Simulation summary

HSE06 on r2SCAN geometries run on low-density amorphous InGaZnO4 (4.75 g/cm³), In atom (bonded to 4 O and 1 H; to 5 O without the defect; 1.91 Å from the defect) at an O vacancy holding one H (charge -1; as H on metal; the missing O was bonded to 2 In and 1 Ga; nearest metals Ga at 1.7 Å, In at 1.9 Å, Ga at 3.3 Å, Zn at 3.6 Å and In at 3.7 Å) (remark: such values missed their lab check, which had only other elements; a learned potential made the glass; it may ionize in a larger cell; metals trap two of the electrons, and in HSE06 such forms are almost never as stable as charge +1) finished: ¹¹⁵In C_Q = -89 MHz